C₂H₆ adsorbate on the Al/Rh-terminated RhAl(110) facet; detailed balance with unit sticking on optB88-vdW//rev-vdW-DF2 (remark: the same calculation in rev-vdW-DF2 missed its lab check on binding energies); base-10 logarithm of the desorption rate constant in s⁻¹ at 200 °C: 11.4; base-10 logarithm of the desorption rate constant in s⁻¹ at 300 °C: 11.7; base-10 logarithm of the desorption rate constant in s⁻¹ at 400 °C: 12.0